DFT results

| compound | space group | system | theory | remark | result | experiment |
|---|---|---|---|---|---|---|
| La3Bi2Se | No. 71 | on the lattice of La3Bi2Te | r²SCAN | - | N(E) within ~0.2 eV of E_F 0.396 states/eV per atom | - |
| CrPt | No. 123 | - | LDA | not the ground state | N(E) within ~0.2 eV of E_F 1.320 states/eV per atom; avg. Fermi velocity v_F 3.097 10⁵ m/s; spin polarisation in the vicinity of the Fermi level 6.55 %; largest local magnetic moment (spin contribution) 0.179 μ_B | CrPt (CuAuI type, P4/mmm): ordered moment 2.24 μB (for Cr, 300 K, atomically ordered) |
| Mg2Ni4AsP3 | Amm2 | - | rev-vdW-DF2 | - | N(E) within ~0.2 eV of E_F 0.439 states/eV per atom | - |
| CGe2Si2 | R3m | - | r2SCAN-L | - | N(E) within ~0.2 eV of E_F 0.117 states/eV per atom | - |
| ferrous sulfide | No. 194 | - | r²SCAN | - | N(E) within ~0.2 eV of E_F 0.808 states/eV per atom | - |
| Ru4CoAl5 | P4/mmm | - | r²SCAN | - | N(E) within ~0.2 eV of E_F 0.657 states/eV per atom | - |
| full-Heusler TiRu2Ge | - | +1.8% shear strain between [110] and [001] | optB88-vdW | - | N(E) within ~0.2 eV of E_F 0.064 states/eV per atom; E_strained − E_unstrained 1.486 meV atom⁻¹; shear stress σ_s 1.883 GPa | - |
| Ti4VPd3 | No. 123 | - | HISS | - | N(E) within ~0.2 eV of E_F 0.732 states/eV per atom | - |
| CuHf2As3 | No. 115 | - | OFR2 | - | N(E) within ~0.2 eV of E_F 0.367 states/eV per atom | - |
| Pt2AgZn | No. 25 | - | rMS-RPBEl | - | N(E) within ~0.2 eV of E_F 0.422 states/eV per atom; avg. Fermi velocity v_F 6.100 10⁵ m/s | - |
| SrCaN4 | No. 5 | +2% uniaxial strain along [010], other dimensions held | HSE | - | N(E) within ~0.2 eV of E_F 0.371 states/eV per atom; E_strained − E_unstrained 1.405 meV atom⁻¹; uniaxial tensile stress (negative in compression) 1.579 GPa | - |
| MgSnTe2 | No. 166 | - | r²SCAN | - | N(E) within ~0.2 eV of E_F 0.014 states/eV per atom | - |